First-principles data

Ag₄CuIn (space group Cm, #8) was studied in r²SCAN, where its lattice parameter a equals 14.57 Å, its b-axis lattice constant equals 3.005 Å and its unit cell dimension c equals 10.06 Å.